DFT results

[r2SCAN ΔSCF on r2SCAN+rVV10 geometries] dried amorphous SiO2, with strained, exposed Si and 1.4 free OH per nm², surface Si atom (bonded to 3 O, and to 2 O of the adsorbate; 1.4 Å below the adsorbate-free surface's top heavy atom) beside reacted acetylacetone (enol) (split into C5H7O2 (on Si) and H (on O)), coverage 0.69 per nm² (remark: its lab check passed, but had no case like this; one small patch, and a learned potential made the glass; the surface is metastable, as it has a lower form; other products may be lower): core-level Si 2p3/2 binding energy (from the vacuum level of the adsorbate-free surface, calibrated to one measured line) = 109.35 eV, core-level Si 2p3/2 binding-energy shift (relative to the substrate's own line) = 0.54 eV, initial-state part of the Si 2p3/2 shift (relative to the substrate's own line) = 0.73 eV, final-state (screening) part of the Si 2p3/2 shift (relative to the substrate's own line) = -0.19 eV
[PBEsol ΔSCF on r2SCAN+rVV10 geometries] clean Si(100)-p(2×2) with buckled dimers, surface Si atom (bonded to 3 Si, and to N of the adsorbate; 0.4 Å below the adsorbate-free surface's top heavy atom) beside intact adsorbed HNEtMe, coverage 0.85 per nm²: core-level Si 2p3/2 binding energy (from the vacuum level of the adsorbate-free surface, calibrated to one measured line) = 104.99 eV, core-level Si 2p3/2 binding-energy shift (relative to the substrate's own line) = 0.65 eV
[RPBE ΔSCF on r2SCAN+rVV10 geometries] clean NiSi(010) (Pnma setting, b the shortest axis), surface Si atom (bonded to 4 Ni and Si, and to Ta of the adsorbate; level with the adsorbate-free surface's top heavy atom) beside reacted TaCl5 (split into Cl3Ta (on Ni and Si) and 2 × Cl (on Si)), coverage 0.89 per nm² (remark: its lab check passed, but had no case like this; the thin slab distorts; the surface is metastable, as it has a lower form; other products may be lower): core-level Si 2p3/2 binding energy (from the Fermi level, calibrated to one measured line) = 99.33 eV, core-level Si 2p3/2 binding-energy shift (relative to the substrate's own line) = -0.35 eV
[PBEsol ΔSCF on r2SCAN+rVV10 geometries] pristine β-Si₃N₄(0001), surface Si atom (bonded to 3 N, and to C of the adsorbate; 0.3 Å below the adsorbate-free surface's top heavy atom; one of 2 alike) beside intact adsorbed aniline, coverage 0.67 per nm² (remark: its lab check passed, but had no case like this; the surface is metastable, as it has a lower form): core-level Si 2p3/2 binding energy (from the vacuum level of the adsorbate-free surface, calibrated to one measured line) = 106.85 eV, core-level Si 2p3/2 binding-energy shift (relative to the substrate's own line) = 0.13 eV
[r2SCAN ΔSCF on r2SCAN+rVV10 geometries] (111)-oriented CoSi₂ with a bare surface ending in the atomic planes Si, Co, Si, surface Si atom (bonded to 3 Co and 2 Si, and to Al of the adsorbate; level with the adsorbate-free surface's top heavy atom; one of 3 alike) beside reacted AlEt3 (split into C2H5Al (on Co and Si) and 2 × C2H5 (on Si)), coverage 0.91 per nm² (remark: its lab check passed, but had no case like this; other products may be lower): core-level Si 2p3/2 binding energy (from the Fermi level, calibrated to one measured line) = 98.70 eV, core-level Si 2p3/2 binding-energy shift (relative to the substrate's own line) = -0.69 eV, initial-state part of the Si 2p3/2 shift (relative to the substrate's own line) = -0.50 eV, final-state (screening) part of the Si 2p3/2 shift (relative to the substrate's own line) = -0.19 eV